Formula  Space group  Method  E_mix (ref. Be2Ge2PSbAs2 and Be2Si2PSbAs2, both P1) [meV atom⁻¹]
Be2SiGePSbAs2  No. 1  DFT (PBEsol)  -1.534